Simulation summary

crystal & space group & system & theory & remark & work function [eV] \\
\hline
HfTa2Al2 & P4/mbm & (101) surface, 10.8 Å film & DFT-PBEsol & - & 3.9 \\
Nb-Pt-Cu compound NbPtCu & - & film, in (11$\bar{2}$0) orientation,, ca. 9 Å thick, outermost copper exchanged for lithium & DFT-PBEsol & - & 4.3 \\
Ta-Nb compound Ta$_{2}$Nb$_{9}$ & C2/m, #12 & (001) face, slab thickness = 12.4 Å & DFT-HSE06 & - & 3.8 \\
Nb$_{3}$Ni$_{5}$Sb$_{5}$ (niobium nickel antimonide) & C2, #5 & (100) face, slab thickness = 4.6 Å & DFT-HSE06 & - & 4.4 \\
Ca-Cu-Al compound CaCu$_{2}$Al & - & film, in (11$\bar{2}$0) orientation,, ca. 10 Å thick, outermost aluminum exchanged for gallium & HSEsol & - & 3.8 \\
Zr-Ir-Ga compound Zr$_{3}$IrGa$_{5}$ & P$\bar{6}$2m, #189 & (10$\bar{1}$0) face, slab thickness = 23.0 Å & DFT-PBEsol & - & 3.6 \\
TaMo6 & I4/mmm & (100) surface, 4.7 Å film & DFT-PBEsol & - & 3.9 \\
Nb-W-Mo compound Nb$_{4}$W$_{3}$Mo$_{2}$ & P$\bar{3}$m1, #164 & (10$\bar{1}$0) face, slab thickness = 11.7 Å & r2SCAN+SOC & - & 4.0 \\
LaRh$_{2}$SbAs & P4/nmm, #129 & (100) face, slab thickness = 8.8 Å & DFT-HSE06 & - & 4.0 \\
Ag-In compound AgIn$_{4}$ & I4/m, #87 & (001) face, slab thickness = 9.8 Å & DFT-r2SCAN & doubtful: the cells may differ in a second way, such as a distortion that only some of them made, so their differences needn't come from the stated change & 4.0 \\
layered LiMoO$_{2}$ & R$\bar{3}$m, #166 & (10$\bar{1}$0) face, slab thickness = 5.6 Å & DFT-r2SCAN & - & 4.2 \\
SrIrBN & P4/nmm, #129 & (100) face, slab thickness = 5.6 Å & DFT-r2SCAN & - & 3.6 \\
Ag5Se2S & Imm2 & (100) surface, 10.9 Å film & v2-sregTM & doubtful: the cells may differ in a second way, such as a distortion that only some of them made, so their differences needn't come from the stated change & 5.4 \\
CoTi2Ge2 & P4/mbm & (100) surface, 6.1 Å film & r2SCAN+rVV10 & - & 4.2 \\
CaRh$_{2}$Si$_{2}$ (calcium rhodium silicide) & I4/mmm, #139 & (100) face, slab thickness = 4.0 Å & SCAN+rVV10 & - & 4.2 \\
Ca-Hf-Ir compound Ca$_{2}$HfIr$_{3}$ & P6$_{3}$/mmc, #194 & (10$\bar{1}$0) face, slab thickness = 4.9 Å & DFT-HSE06 & - & 2.8 \\
Hf$_{4}$FeSi (hafnium iron silicide) & P4/mcc, #124 & (110) face, slab thickness = 9.0 Å & mBEEF & - & 3.2 \\
Ba-Ag-Sn compound Ba$_{2}$Ag$_{2}$Sn & - & film, in (010) orientation,, ~13 Å thick, indexed on the ordered crystal's axes & HSE12 & doubtful & 2.8 \\
In$_{4}$PAs$_{3}$ & R$\bar{3}$m, #166 & (10$\bar{1}$0) face, slab thickness = 3.4 Å & DFT-r2SCAN & - & 4.5 \\
Au-Ag-Zn compound Au$_{2}$AgZn & P4/mmm, #123 & (110) face, slab thickness = 6.3 Å & DFT-PBEsol & - & 4.7 \\
MnSe (manganese(II) selenide) & P6$_{3}$/mmc, #194 & (11$\bar{2}$0) face, slab thickness = 7.5 Å & DFT-PBEsol & not the ground state & 4.6 \\
Hf-Pd-In compound HfPd$_{2}$In & P4/mmm, #123 & (110) face, slab thickness = 4.7 Å & DFT-PBEsol & - & 4.3 \\
Pd-Au-Ag compound Pd$_{4}$Au$_{4}$Ag & - & film, in (100) orientation,, thickness t ≈ 8 Å (ordered-cell indices), Cu substitution at the outermost Au sites & DFT-r2SCAN & - & 4.7 \\
W$_{2}$Fe$_{3}$P (tungsten iron phosphide) & P6$_{3}$/mmc, #194 & (10$\bar{1}$0) face, slab thickness = 8.2 Å & DFT-r2SCAN & - & 4.7 \\
Ta-Ir-Cu compound TaIr$_{2}$Cu & I4/mmm, #139 & (100) face, slab thickness = 4.0 Å & r2SCAN+SOC & - & 5.1 \\
Sc-Hf-Zn compound ScHf$_{4}$Zn$_{5}$ & P4/mmm, #123 & (110) face, slab thickness = 6.9 Å & r2SCAN+SOC & - & 4.2 \\
GdAl$_{2}$Si$_{2}$ (gadolinium aluminum silicide) & P$\bar{3}$m1, #164 & (11$\bar{2}$0) face, slab thickness = 6.3 Å & r2SCAN+SOC & - & 4.0 \\
TaRh2Ni & I4/mmm & (100) surface, 3.9 Å film & DFT-r2SCAN & - & 4.6 \\
Nb6CN2 & P-31m & (10-10) surface, 4.6 Å film & rev-vdW-DF2 & - & 3.8 \\
ZrTiS$_{2}$Se$_{2}$ & P2/m, #10 & 2D sheet, 1L & rev-vdW-DF2 & - & 5.7 \\
Ba6NO3F2 & C2/m & (010) surface, 17.6 Å film & DFT-PBEsol & - & 2.1 \\
Ti$_{6}$ZnTe$_{2}$ (titanium zinc telluride) & P$\bar{6}$2m, #189 & (10$\bar{1}$0) face, slab thickness = 6.1 Å & DFT-HSE06 & doubtful & 3.5 \\